r2SCAN+rVV10 run on NMe3 adsorbed on amorphous SiO2 with 4.1 F per nm², molecular adsorbate, areal density 0.69 nm⁻² (remark: one small patch, and a learned potential made the glass; the surface is metastable, as it has a lower form) finished: net Bader charge on the adsorbate = 0.09 e, vacuum level shift on adsorption = -1.15 eV
rev-vdW-DF2 run on CH2C(CH2)NH2 adsorbed on Si-terminated NiSi2(111) finished: net Bader charge on the adsorbate = -0.58 e, work function change on adsorption (one adsorbate per 1.15 nm²) = -1.03 eV, highest harmonic wavenumber of the adsorbate = 3524 cm-1
r2SCAN+rVV10 run on SiMe3(NEt2) adsorbed on bare β-Mo2N(001), molecular adsorbate, areal density 0.69 nm⁻² (remark: the surface is metastable, as it has a lower form) finished: net Bader charge on the adsorbate = -0.11 e, work function change on adsorption = -0.99 eV
r2SCAN+rVV10 run on NH2 over chlorinated rutile TiO2(110) bearing Cl at 2.6 nm⁻² in terminal and 2.6 nm⁻² in bridging sites, molecular adsorbate, areal density 0.87 nm⁻² finished: net Bader charge on the adsorbate = 0.00 e, vacuum level shift on adsorption = -0.32 eV, magnitude of the adsorbate's Hirshfeld spin moment = 0.78 μB
rev-vdW-DF2 run on SiICH3* on the Si-terminated hexagonal MoSi2(10-11) surface finished: net Bader charge on the adsorbate = -0.04 e, work function change on adsorption (one adsorbate per 1.07 nm²) = -0.44 eV, highest harmonic wavenumber of the adsorbate = 3032 cm-1
rev-vdW-DF2 run on Si-precovered Rh(111) (10.2 Si per nm²) with adsorbed RhCl(PF3)2, 1.57 nm² of surface per periodic cell (remark: an adsorbed state may be short-lived; it may split as it lands) finished: net Bader charge on the adsorbate = -1.09 e, work function change on adsorption = -0.03 eV, highest harmonic wavenumber of the adsorbate = 845 cm-1
rev-vdW-DF2 run on cyclo[CH(SiH)CHCHCHCH] adsorbed on Ni/Si-terminated NiSi(010) (axes b < a < c) finished: net Bader charge on the adsorbate = -1.06 e, work function change on adsorption (one adsorbate per 1.16 nm²) = -0.63 eV, highest harmonic wavenumber of the adsorbate = 3095 cm-1
r2SCAN+rVV10 run on GeH4 adsorbed on a free sheet of graphene, coverage 0.77 per nm², intact finished: net Bader charge on the adsorbate = 0.00 e, work function change on adsorption = 0.03 eV
r2SCAN+rVV10 run on W(CO)6 adsorbed on β-Si3N4(0001) with 6.0 OH and 6.0 NH per nm², coverage 0.67 per nm², intact (remark: the surface is metastable, as it has a lower form) finished: net Bader charge on the adsorbate = -0.01 e, vacuum level shift on adsorption = -0.16 eV
rev-vdW-DF2 run on H-precovered Mo(110) (5.3 H per nm²) with adsorbed MoCl5, 1.12 nm² of surface per periodic cell (remark: it may split as it lands) finished: net Bader charge on the adsorbate = -1.80 e, work function change on adsorption = 0.56 eV, highest harmonic wavenumber of the adsorbate = 345 cm-1
r2SCAN+rVV10 run on CH2F2/Ir(111), clean surface, molecular adsorbate, areal density 0.98 nm⁻² finished: net Bader charge on the adsorbate = -0.03 e, work function change on adsorption = -0.49 eV
r2SCAN+rVV10 run on hexafluorobutadiene adsorbed on amorphous InGaZnO4 with 6.9 OH per nm², coverage 0.86 per nm², intact (remark: electrons probably enter the slab's conduction band, so it's sensitive to the cell and method; a lower structure may have been missed; one small patch, and a learned potential made the glass; the surface is metastable, as it has a lower form; a bond of the surface opens) finished: net Bader charge on the adsorbate = 0.98 e, vacuum level shift on adsorption = 0.38 eV
r2SCAN+rVV10 run on Hf(NMe2)4 adsorbed on bare β-Ga2O3(010), molecular adsorbate, areal density 0.73 nm⁻² (remark: partly dissociated, with a bond stretched by over 18%; the surface is metastable, as it has a lower form; a bond of the surface opens) finished: net Bader charge on the adsorbate = 0.40 e, vacuum level shift on adsorption = -1.43 eV
rev-vdW-DF2 run on Al(CH3)Cl adsorbed on the W(110) surface (remark: a bond is so stretched that an adsorbate may be little more than its pieces; some starts fell apart, so it may be short-lived) finished: net Bader charge on the adsorbate = 0.04 e, work function change on adsorption (one adsorbate per 1.14 nm²) = -0.33 eV, highest harmonic wavenumber of the adsorbate = 3022 cm-1
r2SCAN+rVV10 run on trifluoroacetylacetone (enol) adsorbed on TiN(111), with a full layer of NH in the places of the next N, molecular adsorbate, areal density 1.08 nm⁻² (remark: an idealized termination) finished: net Bader charge on the adsorbate = -0.21 e, work function change on adsorption = 0.70 eV
rev-vdW-DF2 run on SiH(CH3)2 adsorbed on the Ni(111) surface finished: net Bader charge on the adsorbate = 0.29 e, work function change on adsorption (one adsorbate per 0.85 nm²) = -0.71 eV, highest harmonic wavenumber of the adsorbate = 3002 cm-1
rev-vdW-DF2 run on H adatom on Ru(0001) precovered with 11.8 O atoms per nm², 1.02 nm² of surface per periodic cell finished: net Bader charge on the adsorbate = -0.14 e, work function change on adsorption = -0.02 eV, highest harmonic wavenumber of the adsorbate = 1204 cm-1
r2SCAN+rVV10 run on Si(nPr)Cl3 adsorbed on amorphous HfO2 with 6.7 OH per nm², molecular adsorbate, areal density 0.84 nm⁻² (remark: one small patch, and a learned potential made the glass; at best metastable, as a reacted form is lower in r2SCAN+rVV10) finished: net Bader charge on the adsorbate = -0.01 e, vacuum level shift on adsorption = -0.01 eV
rev-vdW-DF2 run on SiC(ads) on Si-terminated WSi2(112), tetragonal phase (remark: the surface itself rearranges) finished: net Bader charge on the adsorbate = -1.57 e, work function change on adsorption (one adsorbate per 1.24 nm²) = 0.13 eV, highest harmonic wavenumber of the adsorbate = 785 cm-1
r2SCAN+rVV10 run on PH3 on bare alpha-Al2O3(0001), molecular adsorbate, areal density 0.73 nm⁻² finished: net Bader charge on the adsorbate = 0.04 e, vacuum level shift on adsorption = -0.75 eV
r2SCAN+rVV10 run on ZrCp(NMe2)3 adsorbed on bare Cu(111), molecular adsorbate, areal density 0.67 nm⁻² finished: net Bader charge on the adsorbate = 0.08 e, work function change on adsorption = -1.53 eV
rev-vdW-DF2 run on SiH2Cl2 adsorbed on Ni-terminated δ-Ni2Si(100) (axes b < a < c) precovered with 2.9 CH2CHCH2 per nm², 1.05 nm² of surface per periodic cell (remark: the layer rearranges into a higher form than its reference, and a lower one may exist) finished: net Bader charge on the adsorbate = -0.22 e, work function change on adsorption = 0.33 eV, highest harmonic wavenumber of the adsorbate = 1660 cm-1
rev-vdW-DF2 run on Ti(cyclo[CCHCHCHCH])Cl3 adsorbed on Si/Ti-terminated Ti5Si3(0001) (remark: a bond is so stretched that an adsorbate may be little more than its pieces; the program warned about an electronic state) finished: net Bader charge on the adsorbate = -1.96 e, work function change on adsorption (one adsorbate per 1.44 nm²) = -0.06 eV, highest harmonic wavenumber of the adsorbate = 3144 cm-1
rev-vdW-DF2 run on CH on Al/Co-terminated CoAl(110) finished: net Bader charge on the adsorbate = -0.90 e, work function change on adsorption (one adsorbate per 0.91 nm²) = -0.17 eV, highest harmonic wavenumber of the adsorbate = 2973 cm-1